Simulation summary

compound  case  functional  remark  result
CH3C(CH2)(CH3)NH2* dissociation to CH3C(CH)(CH3)NH2* + H* at the (110) surface of molybdenum  -  rev-vdW-DF2  this method missed its lab check  barrier height from the adsorbed reactant to the transition state 0.45 eV
AlN(0001) with a mixed termination of 75% Al–NH2 and 25% Al–NH3  etch step *Al + *NH2 + HCl(g) + H2O(g) → *Al-Cl + H2O(g) + NH3(g) (HCl turning NH2 into NH3, with H2O as the proton's relay), A = 1.00 nm² per surface cell  transition-state theory on rev-vdW-DF2//r2SCAN+rVV10  not checked against measurements; the polar slab has an unscreened field  log10 of the unimolecular rate constant in s⁻¹ at 25 °C, intermediate to transition state -7.7; log10 of the unimolecular rate constant in s⁻¹ at 250 °C, intermediate to transition state 1.5; log10 of the unimolecular rate constant in s⁻¹ at 600 °C, intermediate to transition state 6.4
reaction Al(N(CH3)2)(EtCp)* → Al(N(CH3)2)* + (EtCp)* on Al/Ni-terminated NiAl(110)  -  rev-vdW-DF2  this method puts whole depositions too far uphill  Δ_rE for separately adsorbed species 0.69 eV
solid W(C16H20)H2 (C16H20 has SMILES CC(C)(c1ccc[cH-]1)C(C)(C)c1ccc[cH-]1)  molecular crystal, sp. gr. C2/c, Z(primitive) = 4, assumed isotypic with the Mo analogue  rev-vdW-DF2  -  density 2.060 g/cm3; cell edge length parallel to the unique axis 7.551 Å
gaseous Fe(iPr-amd)  name: (N,N'-diisopropylacetamidinato)iron  ωB97X-D3(BJ)  a ground state's spin is unsure  ZPVE 6.675 eV
lone Sn atom on a substrate-free h-BN monolayer having a single vacancy at an B site  -  RPBE on r2SCAN+rVV10 geometries  the same calculation in r2SCAN+rVV10 missed its lab check; the path didn't fully converge  energy at the penetration transition state, referenced to the free atom -3.07 eV; energy difference between the penetration transition state and an adatom on the pristine sheet, positive if the transition state is higher -3.03 eV
(0001) face of 4H-SiC with one hydrogen atom bonded to every surface silicon atom  etch step (*C)3SiH + NF2(g) → (*C)3Si• + NHF2(g) (NF2• taking H), 0.98 nm² slab model  HSE06-D3(BJ)//r2SCAN+rVV10 with a CCSD(T) cluster correction  not checked against measurements; on the hexagonally stacked one of this polytype's two terraces  E_ads of the reactant (negative if bound) -0.09 eV; energy of reaction for infinitely separated reactants and products 0.70 eV; energy of the adsorbed products relative to the separated reactants 0.54 eV; E_des of the gaseous product 0.16 eV
wurtzite ZnO with Mg on 25% of the cation sites, with the dopants filling adjacent basal planes in turn  stress-free, Zn36Mg12O48 cell, uniform polarization reversal through the layered hexagonal structure  HSE06 on r2SCAN+rVV10 geometries  not checked against measurements  polarization switching barrier 83.9 meV per formula unit
a-InGaZnO (In:Ga:Zn = 2:1:2)  O atom (bonded to 3 In and 1 Zn; 2.46 Å from the defect) at an O vacancy (charge +2; the missing O was bonded to 2 In, 1 Ga and 1 Zn; nearest metals Ga at 2.1 Å, Zn at 2.4 Å, In at 2.4 Å, In at 2.6 Å and Ga at 3.2 Å)  r2SCAN  not checked against measurements; a learned potential made the glass; without the cell's charged background, about 0.2 eV higher per unit of positive charge; with the core hole its sign may differ  initial-state O 1s binding energy relative to the average for oxygen in the defect-free film 0.43 eV; initial-state O 1s core-level shift (CLS) from the same atom's binding energy in the pristine structure 0.32 eV
amorphous InGaZnO4 with a low mass density of 4.75 g cm⁻³  Ga atom (bonded to 4 O at 1.81 to 1.95 Å) (the higher in coupling of 2 such), quenched, defect-free, sample ID 4  r2SCAN  such values missed their lab check; a learned potential made the glass  ⁷¹Ga NMR quadrupolar coupling parameter C_Q 24.1 MHz; EFG tensor asymmetry 0.80
amorphous HfO2 surface with an OH density of 6.7 nm⁻²  inhibitor layer of methanethiol (bound by MeSH + OH* → CH3S* + H2O), slab cell with a surface area of 1.19 nm²  r2SCAN+rVV10  this method missed its lab check on layers' densities and losses; one patch of a glass that a learned potential made  reaction energy per newly adsorbed molecule as the surface density rises from 0 to 0.8 molecules/nm² 0.06 eV; reaction energy per newly adsorbed molecule as the surface density rises from 0.8 to 1.7 molecules/nm² 0.11 eV; reaction energy per newly adsorbed molecule as the surface density rises from 1.7 to 2.5 molecules/nm² -0.07 eV; reaction energy per newly adsorbed molecule as the surface density rises from 2.5 to 3.3 molecules/nm² 0.30 eV; reaction energy per newly adsorbed molecule as the surface density rises from 3.3 to 4.2 molecules/nm² 0.69 eV
B2 PdLu  geometry optimized at the r²SCAN level  PBEsol + Boltzmann transport with a constant mean free path  the same calculation in r2SCAN missed its lab check  ordinary low-field Hall coefficient R_H at 295 K (negative for electrons) -0.791 ×10⁻¹⁰ m³/C
unsupported (110) thin film of fluorite-structured CeO2 (Fm-3m) with 8 cation layers  1 × (O → 2 F) per face per cell, cell area 42 Å²  r2SCAN+rVV10  not checked against measurements  effective coordination number in cation layer 1 from the surface, averaged over both faces 6.0; effective coordination number in cation layer 2 from the surface, averaged over both faces 7.9; effective coordination number in cation layer 3 from the surface, averaged over both faces 8.0; effective coordination number in cation layer 4 from the surface, averaged over both faces 8.0
Cu self-diffusion along the Σ27 (115)[1-10] symmetric tilt grain boundary in fcc Cu  -  RPBE  the same calculation in r2SCAN missed its lab check  formation energy of a Cu vacancy, E_f^vac 0.75 eV; E_f(Cu_i) 1.27 eV
single W adatom on α-cristobalite SiO2(101) with 4.9 single silanols per nm²  adsorption only, no surface reaction  HSE06+D3(BJ)//r2SCAN+rVV10  the same calculation in r2SCAN+rVV10 missed its lab check; rests on an intact structure that is metastable against reacting with the surface  adsorption energy relative to the isolated gas-phase atom (positive = exothermic) 0.39 eV
amorphous gallium zinc oxide with an atomic Ga:Zn ratio of 5:1  O atom (bonded to 4 Ga at 1.97 to 2.15 Å), quenched, defect-free, sample ID 1  LAK on r2SCAN geometries  such values missed their lab check; a learned potential made the glass  ¹⁷O NMR quadrupolar coupling parameter C_Q -0.98 MHz